Computed values

r²SCAN-D4//ωB97X-D3(BJ) predicts that the gas-phase dissociative electron attachment e⁻ + InCl3(OMe2) → InCl3⁻ + Me2O (remark: not checked against measurements) has a thermodynamic threshold (T = 0 K) of -1.51 eV.

rev-vdW-DF2 predicts that cyclo[C(CH₂)CHCHCHCH](ads) + O(ads) → cyclo[C(CH₂)CCHCHCH](ads) + OH(ads) on Pt(111) (remark: this method missed its lab check) has a ΔE‡ from the separately adsorbed reactants of 1.51 eV.

r²SCAN predicts that an H atom (neighbours Ga at 1.60 Å (which has 3 O), Zn at 2.03 Å (4 O); nearest O at 2.52 and 2.71 Å) at an O vacancy holding one H (charge 0; as H on metal; the missing O was bonded to 2 Ga and 1 Zn; nearest metals Zn at 1.9 Å, Ga at 1.9 Å, Ga at 2.3 Å, Zn at 3.3 Å and Ga at 3.3 Å) in a-GaZnO (Ga:Zn = 1:1) (remark: a learned potential made the glass; this form is never the stable one in HSE06) has a local s spin magnetization inside the PAW sphere of 0.003 electrons.

r²SCAN-D4/SMD//B3LYP-D4 predicts that the reaction of H₂O₂ with GeF₂(GeH₃)₂ in water to give H₂O and GeF₂(GeH₃)(OGeH₃) (in pure water, 1 M undissociated molecules, continuum solvation only) (remark: checked against only a few measurements) has a reaction Gibbs energy ΔrG at 25 °C of -369.3 kJ mol⁻¹.